First-principles data

An O atom (neighbours In at 2.10 Å (which has 5 O), In at 2.14 Å (5 O), In at 2.18 Å (5 O); 2.86 Å from the defect) at an O vacancy (charge +2; the missing O was bonded to 4 In; nearest metals In at 2.2 Å, In at 2.4 Å, In at 2.7 Å, In at 2.7 Å and In at 3.3 Å) in amorphous In-Ga-O with In:Ga = 3:1 was studied in r²SCAN (remark: such values missed their lab check; a learned potential made the glass; includes a lasting rearrangement of the glass), where its NQCC C_Q for ¹⁷O equals 5.14 MHz and its asymmetry η_Q of the quadrupole coupling tensor equals 0.39.
atomic H on CO-precovered Ru(10-15) (8.9 CO/nm²) (simulation cell of 1.35 nm² in the surface plane) was studied in rev-vdW-DF2 (remark: the search may have missed a lower arrangement of the layer), where its shortest H-Ru distance (adsorbate H, surface Ru) equals 1.84 angstrom.
Ti-doped polar orthorhombic Hf0.5Zr0.5O2 (Pca2₁) with Ti on 12.5% of cation sites ((111) film, equibiaxial strain -2%, one SQS realization, cell contents Hf14Zr14Ti4O64) was studied in r²SCAN+rVV10, where its average AIM (Bader) charge of Ti equals 2.36 e, its average AIM (Bader) charge of Hf equals 2.72 e, its average AIM (Bader) charge of Zr equals 2.69 e and its average AIM (Bader) charge of O equals -1.33 e.
An O atom (bonded to 2 In and 1 Zn; 2.99 Å from the defect) at interstitial H (charge +1; as a hydroxyl; nearest metals Ga at 2.3 Å, Zn at 2.5 Å, In at 2.6 Å, Ga at 3.0 Å and In at 3.2 Å) in a-In–Ga–Zn–O with cation ratio In:Ga:Zn = 2:3:1 was studied in r²SCAN (remark: not checked against measurements; a learned potential made the glass; without the cell's charged background, about 0.2 eV higher per unit of positive charge; with the core hole its sign may differ), where its initial-state O 1s core-level binding energy shift relative to the O average in the defect-free film equals -0.28 eV and its O 1s binding energy shift in the initial-state approximation, relative to the same atom without the defect equals -0.15 eV.
Within ωB97M-V/SMD//B3LYP-D4, the transition state in the aqueous cleavage of the Si-Si bond of SiH2(OH)-SiH3 (a cluster model of silicon) by water (helped by H3PO4) (3 further explicit waters, etchant at 1 mol/L, direct path with no adduct; at this point: Si-O forms, Si-Si breaks and 3 H transfers) is found to have a Wiberg index of the scissile Si–Si bond to the leaving group of 0.32, a q_IAO(central Si) of 1.26 e, an IAO partial charge of the leaving silicon atom of -0.21 e and a WBI of the forming Si–O bond of 0.65.
Hf(NMe2)4 adsorbed on fluorinated MgO(111), with 13.1 bridging F per nm² (molecular adsorption, coverage 1.09 nm⁻²) was studied in rev-vdW-DF2//r²SCAN+rVV10 (remark: not checked against measurements; a dense layer's value rather than a lone molecule's), where its adsorption energy (negative if bound) equals -0.51 eV.
Within RPBE on rescaled PBEsol geometries, the [1-210] step (for a miscut toward (10-10)) on the (10-11) surface of cobalt [P6_3/mmc, hexagonal] (one-layer step derived from non-reconstructed vicinal (40-43), 17.0 Å terraces capped by a narrowly spaced plane pair, energetically preferred edge termination at the PBEsol level, its lowest-coordination site being Co with 8 nearest neighbors) (remark: the same calculation in r2SCAN+rVV10 missed its lab check; depends on the convention for the terraces' area, here their perpendicular projection) is found to have a step formation energy E_step per unit cell along the step of 67 meV and a formation energy per unit length of step edge of 26.5 meV/Å.
Within harmonic transition-state theory on rev-vdW-DF2, Cl elimination from adsorbed SiHCl3 to adsorbed SiHCl2 on Si-terminated IrSi(011) (lattice axes b < a < c) carrying 7.6 preadsorbed Si/nm² (simulation cell of 1.57 nm² in the surface plane) (remark: this method missed its lab check on clean surfaces' barriers; the saddle is mainly another motion than the bond's breaking) is found to have a log10(k_1/s⁻¹), forward step, T = 200 °C of 8.3, a log10(k_1/s⁻¹), forward step, T = 300 °C of 8.9, a log10(k_1/s⁻¹), forward step, T = 400 °C of 9.4 and a reactive sticking coefficient at 300 °C (log10) of -3.3.
Within PBEsol on rescaled r²SCAN geometries, a freestanding (111) thin film (t = 1.18 nm) of molybdenum [Im-3m, cubic] (slab of 13 atomic layers, ordered H adlayer (5.8 atoms/nm²) on the top surface) (remark: not checked against measurements) is found to have an adsorption energy per H atom relative to ½ H2 (negative = bound, no ZPE) of -0.69 eV.
The O atom (of those within 4 Å) whose 1s level changes most at an O vacancy (charge +2) in amorphous In-Ga-Zn oxide (In:Ga:Zn = 3:1:2) was studied in r²SCAN with a full core hole (remark: such values missed their lab check; a learned potential made the glass; some sites aren't minima in HSE06; some sites include a lasting rearrangement of the glass), where its change in centroid energy of an atom's O K-edge absorption on introducing the defect, average of 29 sites equals -0.07 eV, its shift in the center of gravity of the O K-edge absorption spectrum relative to the same atom in the defect-free structure, lowest value among 29 sites equals -0.90 eV, its ΔE_centroid (O K-edge XAS, same atom with defect minus without, max over 29 sites) equals 0.61 eV, its SD (1σ) of the shift in O K-edge XANES centroid energy over 29 sites equals 0.28 eV, its averaged shift in the mean absorption energy of the O K edge relative to the same atom without the defect, 6 sites bonded to 2 In, 1 Ga and 1 Zn equals -0.15 eV and its 5-site average of the K-edge NEXAFS centroid shift for O bonded to 2 In and 2 Zn, with respect to the same atom in the defect-free cell equals -0.03 eV.
An N atom (bonded to 2 C and Ta, and to Ta of the surface; N-C 1.47 Å, N-Ta 2.27 Å, N-surface Ta 2.33 Å) of intact adsorbed Ta(NMe2)5 on clean, distorted cubic TaN(100) surface (adsorbed at an areal density of 0.65/nm²) was studied in PBEsol ΔSCF on r²SCAN+rVV10 geometries (remark: not checked against measurements; the thin slab distorts; the surface is metastable, as it has a lower form; partly dissociated, with a bond stretched by over 18%; the slab is probably too thin, so it may be 0.4 eV off), where its core-level N 1s binding-energy shift (relative to N bonded to 2 C and Ta in gaseous Ta(NMe2)5, a mean over 5 such atoms, after adding the adsorbate-free surface's work function) equals -0.23 eV.
AlI3 adsorbed on the CH2CHCH2-precovered (2.9 nm⁻²), Al/Ir-terminated IrAl(110) surface (simulation cell of 1.02 nm² in the surface plane) was studied in rev-vdW-DF2 (remark: this method missed its lab check on clean surfaces), where its adsorption energy E_ads (negative = bound) equals -2.57 eV.